{"formula": "NO/Ir(211) adsorption system", "xc": "optB88-vdW//rev-vdW-DF2", "remark": "the same calculation in rev-vdW-DF2 missed its lab check on binding energies", "harmonic free energy of adsorption at 10 Pa (200 °C) [eV]": -1.65, "harmonic free energy of adsorption at 10 Pa (300 °C) [eV]": -1.42, "harmonic free energy of adsorption at 10 Pa (400 °C) [eV]": -1.19}
{"formula": "CH2CHCHCH2 adsorbed on Ru(10-11)", "xc": "rev-vdW-DF2", "remark": "this method missed its lab check on binding energies", "harmonic free energy of adsorption at 10 Pa (200 °C) [eV]": -1.45, "harmonic free energy of adsorption at 10 Pa (300 °C) [eV]": -1.16, "harmonic free energy of adsorption at 10 Pa (400 °C) [eV]": -0.87}
{"formula": "atomic Cl on Mo(110)", "xc": "rev-vdW-DF2", "remark": "this method missed its lab check on binding energies", "harmonic free energy of adsorption at 10 Pa (200 °C) [eV]": -3.40, "harmonic free energy of adsorption at 10 Pa (300 °C) [eV]": -3.19, "harmonic free energy of adsorption at 10 Pa (400 °C) [eV]": -2.98}
{"formula": "MoO2 adsorbed on Si-terminated tetragonal MoSi2(112)", "xc": "r²SCAN+rVV10//rev-vdW-DF2", "remark": "the same calculation in rev-vdW-DF2 missed its lab check on binding energies", "harmonic free energy of adsorption at 10 Pa (200 °C) [eV]": -5.03, "harmonic free energy of adsorption at 10 Pa (300 °C) [eV]": -4.74, "harmonic free energy of adsorption at 10 Pa (400 °C) [eV]": -4.45}
{"formula": "SiH2Cl2 adsorbed on Ru/Si-terminated CsCl-type RuSi(110)", "xc": "optB88-vdW//rev-vdW-DF2", "remark": "the same calculation in rev-vdW-DF2 missed its lab check on binding energies; some starts fell apart, so it may be short-lived", "harmonic free energy of adsorption at 10 Pa (200 °C) [eV]": -0.29, "harmonic free energy of adsorption at 10 Pa (300 °C) [eV]": -0.03, "harmonic free energy of adsorption at 10 Pa (400 °C) [eV]": 0.22}
{"formula": "Al(CH3CH(CH3)O)(C2H5)2 bound to the Al termination of γ-TiAl(110)", "xc": "r²SCAN+rVV10//rev-vdW-DF2", "remark": "the same calculation in rev-vdW-DF2 missed its lab check on binding energies; some starts fell apart, so it may be short-lived; the slab's lower magnetic state isn't used", "harmonic free energy of adsorption at 10 Pa (200 °C) [eV]": -0.72, "harmonic free energy of adsorption at 10 Pa (300 °C) [eV]": -0.40, "harmonic free energy of adsorption at 10 Pa (400 °C) [eV]": -0.08}
{"formula": "adsorbed TiCl3 on Si-terminated C54-TiSi2(111)", "xc": "RPBE//rev-vdW-DF2", "remark": "the same calculation in rev-vdW-DF2 missed its lab check on binding energies", "harmonic free energy of adsorption at 10 Pa (200 °C) [eV]": 0.42, "harmonic free energy of adsorption at 10 Pa (300 °C) [eV]": 0.68, "harmonic free energy of adsorption at 10 Pa (400 °C) [eV]": 0.93}
{"formula": "NO–NiSi(010) adsorption system (nickel/silicon surface termination, Miller indices in the b < a < c setting)", "xc": "rev-vdW-DF2", "remark": "this method missed its lab check on binding energies", "harmonic free energy of adsorption at 10 Pa (200 °C) [eV]": -1.35, "harmonic free energy of adsorption at 10 Pa (300 °C) [eV]": -1.09, "harmonic free energy of adsorption at 10 Pa (400 °C) [eV]": -0.83}